| compound | symmetry | method | r2SCANh band gap [eV] | E_g,dir − E_g (r2SCANh) [eV] |
|---|---|---|---|---|
| monoclinic CoAg3F6 | P21/c | r2SCANh | 1.84 | 0.02 |
| FeTi2O5 | Cmcm | r2SCANh | 1.36 | 0.05 |